HSE06 predicts that tetragonal Cd1 Ge1 In2 P4 [I-42m] has a calculated electronic band gap of 1.54 eV.
rVV10 predicts that monoclinic C3 Nb5 Ta1 Te6 [Cm] has an atomic volume of 20.8 Å3/atom.